NiO9Os2Sr3 (space group P-3m1, no. 164) by r²SCAN => magnetic moment 0.00 μ_B/atom
Al4Ga2O10 (space group Pnnm, no. 58), (210) facet by r²SCAN (remark: perhaps lowered by a distortion) => surface energy σ 1.33 J m-2
In2Ga4O9 (space group P-3c1) by HSE => calculated min. direct gap 3.75 eV
MnO9Sr3Ti2 (space group P-3m1, no. 164) by r2SCAN+U => mass density 5.32 g cm⁻³, decomposition energy ΔE_d (compound minus competing phases) -1 meV/atom
Ag2HgSiS4 (space group Pmn21) by r2SCAN+rVV10 => rigidity modulus 14 GPa, modulus of elasticity 40 GPa
CaSiSr (space group Pnma, no. 62), (101) facet by r²SCAN => surface energy σ 0.75 J m-2
Na2AuSb (space group Cmcm), temperature: 600, bands: hse06, doping: 19 by Boltzmann transport with scattering in proportion to the density of states (r2SCAN's bands fitted to HSE06's, with spin-orbit coupling) => S (n_e = 10¹⁹ cm⁻³, T = 600 K, τ⁻¹ ∝ DOS) -226 uV/K, Seebeck coefficient at 600 K and a hole concentration of 10¹⁹ cm⁻³ (scattering rate proportional to the DOS) 237 uV/K
calcite-type AlBO3 by r2SCAN0 => calculated min. direct gap 9.52 eV, mass density 3.67 g cm⁻³, decomposition energy ΔE_d (compound minus competing phases) 2 meV/atom